Computed values

When 10^20.7 cm⁻³ Nb-doped WS₂ from growth at 600 °C and anion share 0 is calculated with r²SCAN (remark: an upper limit), the log10 of the compensating charge per cm³ is 12.